First-principles data

r2SCAN+rVV10 predicts that a free-standing (001) film of 6 cation layers cut from monoclinic (P21/c) HfO2 (with 2 × (O replaced by NH) on each face per 26 Å² cell) (remark: not checked against measurements) has a surface excess stress parallel to the cell edge of length 5.09 Å (positive values indicate tension) of -1.44 N/m, a surface stress σ_s perpendicular to the 5.09 Å cell vector (negative if compressive) of 1.61 N/m and a surface shear stress magnitude along the 5.09 Å cell vector of 3.95 N/m.